{"compound": "the reaction CH3C(CH3)CHC(CH3)CH3* → Hdmpd* + H* on Ru(10-15)", "system": "Hdmpd: 2,4-dimethyl-1,3-pentadiene", "method": "rev-vdW-DF2", "C-H distance in the transition state (breaking bond) [Å]": 1.46, "magnitude of the transition state's imaginary frequency (rigid slab) [cm-1]": 781, "net Bader charge on the adsorbate in the transition state [e]": -0.25, "zero-point correction to the forward barrier [eV]": -0.14}
{"compound": "CH2C(C)O* → CHC(C)O* + H* on Mo(110)", "method": "rev-vdW-DF2", "C-H distance in the transition state (breaking bond) [Å]": 1.67, "magnitude of the transition state's imaginary frequency (rigid slab) [cm-1]": 1045, "net Bader charge on the adsorbate in the transition state [e]": -2.03, "zero-point correction to the forward barrier [eV]": -0.19}
{"compound": "the reaction cyclo[CCH2CH2CHCHCH2CH2CH]* + O* → cyclo[CCH2CH2CCHCH2CH2CH]* + OH* on Ir(211)", "method": "rev-vdW-DF2", "C-H distance in the transition state (breaking bond) [Å]": 1.55, "H-O distance in the transition state (forming bond) [Å]": 1.33, "magnitude of the transition state's imaginary frequency (rigid slab) [cm-1]": 1652, "net Bader charge on the adsorbate in the transition state [e]": -0.86, "zero-point correction to the forward barrier [eV]": -0.17}
{"compound": "conversion of adsorbed CCHCHCHC and adsorbed oxygen into adsorbed CCHCHCC and adsorbed OH on Rh(211)", "method": "rev-vdW-DF2", "C-H distance in the transition state (breaking bond) [Å]": 1.42, "H-O distance in the transition state (forming bond) [Å]": 1.21, "magnitude of the transition state's imaginary frequency (rigid slab) [cm-1]": 1419, "net Bader charge on the adsorbate in the transition state [e]": -1.33, "zero-point correction to the forward barrier [eV]": -0.15}